Calculated properties

| formula | symmetry | case | method | result |
|---|---|---|---|---|
| copper nickel manganese oxide CuNiMnO4 | Imma, No. 74 | - | r2SCAN+U with the gap of HSE06, with independent particles | k_film(193 nm) 1.41; Re(ñ) of the film at 193 nm 2.01 |
| barium tantalum sulfide BaTaS3 | P63/mmc, No. 194 | - | r²SCAN | calculated bandgap 0.00 eV |
| barium strontium oxide BaSr2O3 | Immm, No. 71 | - | r²SCAN | ρ 5.38 g cm⁻³; energy above the lowest-energy combination of other phases 25 meV/atom; E_coh per atom 5.24 eV/atom |
| chalcopyrite InGaP2 | - | (110) slab | r²SCAN | VBM depth below vacuum 5.49 eV |
| GdMg2Cu | Cmcm | - | r²SCAN | net magnetic moment μ 0.00 μB per atom |
| MgFeVMo3O14 | P21 | - | r2SCAN+U | net magnetic moment μ 0.00 μB per atom |
| silver zinc gallium sulfide AgZn2GaS4 | I-42m, No. 121 | - | HSE06 | minimum vertical separation between the two lowest conduction bands near the CBM (HSE06, up to 5 eV) 1.33 eV |
| SnSiC2 | Pna21, No. 33 | - | r2SCAN+rVV10 | atomic volume 12.8 Å3/atom |